In2Te5 (space group No. 36) was studied in PET-MAD-S 1.6+D3(BJ) (machine-learned potential), where its formation energy equals -0.32 eV per atom. Experiment gives In2Te5 (phase not stated) a formation enthalpy of -45.8 kcal/mol (298 K).
Within MACE-MPA-0 (machine-learned potential), ordered Sn0.5Ge0.25Si0.25(001) (space group No. 12) (film thickness: 7.5 Å, termination: H) is found to have a surface energy relative to the bulk and H2 molecules of 0.677 J/m².
Within GGA-PBEsol, the point defect Sb_Si (site 3 of 6) in NbZrTi2Si8 (space group No. 8) (on 1 of 32 sublattice sites) is found to have a density of states within about 0.4 eV of the Fermi level of 0.373 states/eV per atom.
GaInSeTe (space group No. 160) was studied in LDA (VWN), where its electron effective mass equals 0.07 electron masses.
Co2B(101) (space group No. 140) (4.8 Å thin film) was studied in GGA-PBEsol, where its surface energy equals 3.11 J/m².
Within PET-MAD-S 1.6 (machine-learned potential), the point defect W_Mo in hexagonal MoSi2 (on 1 of 9 sublattice sites) is found to have a substitution energy of 0.63 eV.
Within LDA, Pt2GeSi (space group Pm) is found to have a density of states within about 0.4 eV of the Fermi level of 0.275 states/eV per atom.
Within GGA-PBE, thortveitite-type In2Si2O7(110) (10.5 Å thin film) is found to have an electron affinity of 5.16 eV.
BiGaZr2 (space group No. 38) was studied in GGA-PBE (remark: doubtful: it includes the strain energy of another functional's geometry), where its formation energy equals -0.36 eV per atom.
Within optB88-vdW, the point defect As_S (site 1 of 4) in HfSSe (space group No. 6) (As doping level: 25%) is found to have a calculated gap between filled and empty levels of 0.000 eV.
I substituting for S (site 3 of 8) in ZrSnS4 (space group P3m1) (1 in 24) was studied in PET-OMat-S+D3(BJ) (machine-learned potential), where its substitution energy equals 0.32 eV.
ordered Zr0.5Ti0.5N (space group No. 59) was studied in GGA-PBEsol, where its density of states within about 0.4 eV of the Fermi level equals 0.365 states/eV per atom.